5-layer stack of BN in Ab Bc Cb Bc Cb stacking, sites lettered from the bottom, anions in capitals | optB86b-vdW (remark: not checked against measurements) | valence band maximum relative to the vacuum above -5.864 eV | conduction band minimum relative to the vacuum above -1.772 eV
cubic rhodium aluminide [Pm-3m, No. 221], self-supporting film (orientation (110), thickness 1.05 nm), 5 atomic layers, with 8 F atoms/nm² adsorbed in an ordered layer on the top face | PBEsol on rescaled r2SCAN geometries (remark: this method missed its lab check on elements' work functions) | work function (mean of the top and bottom faces) 5.03 eV
aqueous-phase Sn(OH)3-OGa(OH)2(H2O), before any attack on the bond shown by the dash | ωB97M-V/SMD//B3LYP-D4 | Sn-O Wiberg bond order (bond to the leaving group) 0.76 | intrinsic atomic orbital charge on the central Sn 2.03 e | intrinsic atomic orbital charge on the leaving O -1.02 e | HOMO energy -10.922 eV | LUMO energy (may be a diffuse state) -0.224 eV
the aqueous cleavage of the Si-Ge bond of Si(OSiH3)(GeH3)2-GeH3 (a cluster model of SiGe under its native oxide) by HF2⁻, 3 further explicit waters, etchant at 1 mol/L, associative path | ωB97M-V/C-PCM//B3LYP-D4 (remark: this method missed its lab check; no saddle was found, so a constrained structure stands in for it) | Gibbs energy of the second transition state relative to the separated reactants (Si-Ge breaks, 25 °C) 63.2 kJ/mol
pseudomorphic Rh overlayer on Os(0001), 2 monolayers | r2SCAN+rVV10 | work function 5.21 eV | shortest distance from the first layer to substrate Os 2.66 Å | Bader charge per atom of the first layer 0.02 e | magnitude of the top layer's Hirshfeld spin moment per atom 0.00 μB | top layer's d-band centre relative to the Fermi level -1.70 eV
Pca2_1 HfO2 (001) slab in vacuum (6 cation layers), polar axis c, 1×2 cell, with 1 × (OH⁻ added on the positive face and H⁺ added on the negative face) per 52 Å² cell | HSE06 on r2SCAN+rVV10 geometries (remark: not checked against measurements; sensitive to the arrangement of H; the k-mesh can miss a band edge) | electron affinity (from the bulk band edge, polarization's positive face) 2.79 eV | electron affinity (from the bulk band edge, polarization's negative face) 1.99 eV
a-InGaZnO4 model prepared by cooling at 3 K/ps, Ga atom (bonded to 4 O; to 5 O without the defect; 2.27 Å from the defect) at an O vacancy holding one H (charge -1; as H on metal; the missing O was bonded to 2 Ga and 2 Zn; nearest metals Zn at 1.3 Å, Zn at 1.6 Å, Ga at 2.3 Å, In at 2.8 Å and Ga at 3.2 Å) | LAK on r2SCAN geometries (remark: such values missed their lab check; a learned potential made the glass; it may ionize in a larger cell; metals trap two of the electrons, and in HSE06 such forms are almost never as stable as charge +1) | quadrupole coupling C_Q of ⁷¹Ga 19.8 MHz
Mo3S3Br [R-3], r2SCAN structure | LAK + Boltzmann transport with a constant mean free path (remark: not checked against measurements) | transverse orbital magnetoresistance Δρ/ρ (averaged over three axes, with field times mean free path at 100 T nm) 1.3 % | transverse orbital magnetoresistance Δρ/ρ (averaged over three axes, with field times mean free path at 1000 T nm) 34 % | longitudinal orbital magnetoresistance Δρ/ρ (averaged over three axes, with field times mean free path at 100 T nm) 1.1 % | longitudinal orbital magnetoresistance Δρ/ρ (averaged over three axes, with field times mean free path at 1000 T nm) 24 %